First-principles data

Neutral V_Na in sodium perrhenate (NaReO4) in No. 15 (24-atom supercell, elemental reference states) was studied in DFT (PBEsol) (remark: doubtful: it relaxed to a cell whose proportions differ from the given one's by over 8%), where its energy of formation equals 5.7 eV.